orthorhombic Co2Ni3 (Immm) was studied in r2SCAN (remark: doubtful: it includes the strain energy of another functional's geometry), where its E_form equals -0.02 eV/atom.